First-principles data

When the (010) surface of MgCu2O3 in Pmmn (9.5 Å film) is calculated with PBE, the avg. NN distance r_NN is 1.966 Å, the extent of the slab's atomic coordinates along the surface normal is 7.654 Å and the shortest interatomic distance is 1.910 Å.